DFT results

Calculations on orthorhombic SnNiSc(100) surface in Pnma (9.9 Å slab) with hybrid DFT (HSE06) yield an average DOS within approximately ±0.2 eV of the Fermi level of 0.318 states/eV per atom.
With DFT (LDA), we obtain for a neutral vacant titanium site in trigonal TiSi4TaC6 in P3m1 (48-atom host supercell) an average DOS within approximately ±0.4 eV of the Fermi level of 0.229 states/eV per atom.
Calculations on cubic PdRhScMg(110) surface in F-43m (8.9 Å slab) with HISS (remark: doubtful) yield an average DOS within approximately ±0.2 eV of the Fermi level of 0.387 states/eV per atom.
With DFT-PBEsol, we obtain for trigonal Ni2PdCo3(11-20) surface in P3m1 (5.1 Å slab) a net spin moment of 1.18 μ_B/atom.
Calculations on Te substituting for Se in a sheet of Mg2SeI2 (1 in 7) with hybrid DFT (HSE06) yield a computed widest DOS gap near the Fermi level EF of 3.425 eV and a computed energy of the lowest unoccupied state relative to the highest occupied state of 3.425 eV.
Calculations on tetragonal MgHgGePbP4 in I-4 with MACE-MPA-0 (machine-learned potential) yield a bulk modulus B0 of 60 GPa.
Calculations on Zn substituting for Ga in H3GaNF3 in C2 (1 in 6) with DFT (r2SCAN) yield a total magnetization of the cell of 1 μB and a max. atomic spin moment ms of 0.206 μB.
Calculations on a (001)-oriented slab of TlCO2H (~9 Å thick) with MS0 yield an ionisation energy of 6.40 eV.
Calculations on trigonal BiSrCsBr6 in P312 with hybrid DFT (HSE06) yield an effective mass of electrons of 0.97 m₀.
Calculations on a 2D slab of monoclinic SnSe5 in C2/m (4L) with DFT (LDA) yield an ionisation energy of 5.95 eV.
With DFT-PBEsol, we obtain for chlorine incorporated on the selenium sublattice (next to 1 In and 3 Zn) in rhombohedral AlInZn3Se6 in R3 (on 1 of 18 sublattice sites) a computed widest DOS gap near the Fermi level EF of 0.982 eV and a computed energy of the lowest unoccupied state relative to the highest occupied state of 0.000 eV.
With hybrid DFT (HSE06), we obtain for cobalt incorporated on the iron sublattice in rhombohedral Sn2ZnFeO6 in R3 (on 1 of 4 sublattice sites) an average DOS within approximately ±0.4 eV of the Fermi level of 0.021 states/eV per atom, a spin polarisation near the Fermi level of -97.72 %, a total magnetization of the cell of 15 μB and a max. atomic spin moment ms of 3.551 μB.